Calculated properties

We ran DD-RSH-CAM on a Li_Ti center in PZT 50/50 (R3m, rhombohedral) (remark: this charge state isn't settled) and found that its dNN(Li–O) at q = +2 is 1.93 Å, its off-center displacement of Li (charge state +2) is 0.38 Å, its dNN(Li–O) at q = 0 is 1.88 Å, its off-center displacement of Li (charge state 0) is 0.40 Å, its dNN(Li–O) at q = -3 is 2.01 Å and its off-center displacement of Li (charge state -3) is 0.10 Å.

We ran r2SCAN on a Li_i center in Aurivillius-phase SBT (Cmc2_1, orthorhombic) and found that its dNN(Li–O) at q = +1 is 1.75 Å.

We ran DD-RSH-CAM on a Li_Ge center in alpha-quartz germania (P3_121, trigonal) and found that its dNN(Li–O) at q = +3 is 1.95 Å, its off-center displacement of Li (charge state +3) is 2.46 Å, its dNN(Li–O) at q = +2 is 1.86 Å, its off-center displacement of Li (charge state +2) is 2.16 Å, its dNN(Li–O) at q = 0 is 1.74 Å and its off-center displacement of Li (charge state 0) is 0.12 Å.

When a Li_Ti center in cubic STO is calculated with HSE06 (remark: this charge state isn't settled), the dNN(Li–O) at q = +1 is 1.81 Å, the off-center displacement of Li (charge state +1) is 0.35 Å, the dNN(Li–O) at q = 0 is 1.84 Å, the off-center displacement of Li (charge state 0) is 0.35 Å, the dNN(Li–O) at q = -3 is 2.06 Å and the off-center displacement of Li (charge state -3) is 0.01 Å.